PbSiP2 (P3m1), -4.5% biaxial strain in the (0001) plane, other dimensions held by LAK => calculated band gap 0.00 eV
MgIn (No. 12) by r²SCAN => calculated band gap 0.00 eV
Ti7W6 (No. 166) by SCAN+rVV10 => calculated band gap 0.00 eV
IrRe3 (No. 221) by HSE12s => calculated band gap 0.00 eV